Calculations on a (11-20)-oriented surface of Ag1 In5 Ni2 Pd2 (P3m1, no. 156) (8.8 Å slab) with hybrid DFT (HSE06) yield a N(E) within ~0.2 eV of E_F of 0.426 states/eV per atom. With DFT (LDA), we obtain for In3AlAs4 (P3m1) a calculated HOMO-LUMO energy gap ΔE_HL of 0.000 eV. With HSEsol, we obtain for a (100)-oriented surface of Ca2 H4 Pd1 (I4/mmm, no. 139) (3.5 Å slab) a calculated minimum vertical band gap of 1.792 eV. Calculations on a (111)-oriented surface of Ra2 Si1 (Fm-3m, no. 225) (9.3 Å slab) with hybrid DFT (HSE06) yield a conduction band minimum below the vacuum level of 2.0 eV. Calculations on Co4 Hf3 In4 Ni4 Zr1 (P-43m, no. 215) with BEEF-vdW yield a N(E) within ~0.4 eV of E_F of 0.768 states/eV per atom, a spin polarization ratio near the Fermi energy of -13.52 % and a largest local magnetic moment (spin contribution) of 0.802 μ_B. Calculations on the (001) surface of NaFeGe2O6 (C2/c) (7.9 Å film) with DFT (r2SCAN) (remark: not the ground state) yield a largest local magnetic moment (spin contribution) of 4.036 μ_B. Calculations on a (100)-oriented surface of Bi4 Sc5 Se1 (I4/mmm, no. 139) (8.3 Å slab) with HISS (remark: doubtful: it includes the strain energy of another functional's geometry) yield a specific surface energy of 0.9 J/m2. Calculations on Ba substituting for Sr in SrCaAu2Sn2 (P-3m1) (1 in 6) with optB88-vdW (remark: doubtful: it includes the strain energy of another functional's geometry) yield a substitution energy of 0.0 eV. With DFT (PBEsol), we obtain for a neutral Mg-on-Ti antisite in Mg2TiO4 (Pbam) (28-atom cell) (remark: doubtful: the moment doesn't fit the electron count, so bands are partly filled on this k-mesh) a total spin moment m_s of the cell of 1.549 μ_B and a largest local magnetic moment (spin contribution) of 0.172 μ_B. With DFT (PBEsol), we obtain for the (110) surface of Ti2PdCu2 (P4/nmm) (9.0 Å film) a work function φ of 4.5 eV. Calculations on a neutral Mg vacancy (VMg) (11-fold site) in Mg5 Sn2 (C2/c, no. 15) (Mg-rich limit, 28-atom supercell) with DFT (LDA) (remark: doubtful: it includes the strain energy of another functional's geometry) yield a formation energy E_f of 0.3 eV. Calculations on Mo1 Se4 Te2 W2 (Cm, no. 8) with PET-OMAD-S+D3(BJ) (machine-learned potential) yield an E_f of -0.4 eV per atom. Calculations on a neutral B vacancy (VB) in B1 C4 Cs1 N4 (C2/c, no. 15) (40-atom cell, μ_i = μ_i(pure element)) with DFT (r2SCAN) yield a formation energy E_f of 4.2 eV. Calculations on a (100)-oriented surface of Ru1 Sc2 Zn4 (P4/nmm, no. 129) (16.7 Å slab) with TM yield a N(E) within ~0.2 eV of E_F of 0.298 states/eV per atom. Calculations on In5 Sr1 (P6/mmm, no. 191) with DFT (r2SCAN) yield a cell parameter a of 5.206 Å, a c-axis lattice parameter of 7.092 Å, a volumetric mass density of 6.602 g/cm³, an avg. NN distance r_NN of 3.160 Å and a minimum atomic pair distance r_min of 3.005 Å. Calculations on a neutral La vacancy (VLa) in La2 Ni2 Sn1 (P4/mbm, no. 127) (30-atom supercell) with DFT (PBEsol) yield a N(E) within ~0.4 eV of E_F of 0.717 states/eV per atom. With DFT (PBEsol), we obtain for Sr substituting for K in KHS (R3m) (1 in 12) a cell parameter a of 4.888 Å, a c-axis lattice parameter of 9.588 Å, a doped-site bond distance d_avg, averaged over the 3 nearest neighbours of 3.052 Å and a relative change in volume per atom of -1.294 %. Calculations on Al4 Cr1 Ru5 (P4/mmm, no. 123) with SevenNet-l3i5 (machine-learned potential) yield an E_f of -0.6 eV per atom. Calculations on a (100)-oriented surface of Cd1 Hg4 S1 Se4 (I-4m2, no. 119) (8.6 Å slab) with DFT (LDA) (remark: doubtful: it includes the strain energy of another functional's geometry) yield a specific surface energy of 0.3 J/m2. Calculations on a film with its surfaces parallel to the (001) planes of Ni2 Pt1 (thickness t ≈ 11 Å) with HSE12s (remark: doubtful: the cells may be in different spin or electronic states, so their differences needn't come from the stated change) yield a N(E) within ~0.2 eV of E_F of 0.308 states/eV per atom, a spin polarization ratio near the Fermi energy of -26.63 % and a largest local magnetic moment (spin contribution) of 1.447 μ_B. With HSE12, we obtain for a (11-20) film of Li2TlAsI6 (about 11 Å thick (on the ordered crystal's own axes), with Br for the outermost I) (remark: doubtful: a label or description may not fit the structure that was computed) a conduction band minimum below the vacuum level of 4.1 eV. With r2SCAN+SOC, we obtain for a neutral Ir vacancy (VIr) (site 1 of 2) in Ir2 Ni1 (Pnma, no. 62) (Ir-rich limit, 24-atom supercell) (remark: doubtful: it includes the strain energy of another functional's geometry) a formation energy E_f of 1.5 eV. Calculations on Pd4 Te1 (P-421c, no. 114) with DFT (r2SCAN) yield a bulk modulus B_0 of 140 GPa. Calculations on Ge2 Ni1 Pd1 (P21/m, no. 11) with MACE-MPA-0 (machine-learned potential) yield a bulk modulus B_0 of 114 GPa.